Calculations on BiCaO3 (R3, No. 146) (600 K) with r²SCAN yield a frequency at 50% cumulative lattice thermal conductivity of 43 cm^-1 and a frequency at 90% cumulative lattice thermal conductivity of 162 cm^-1.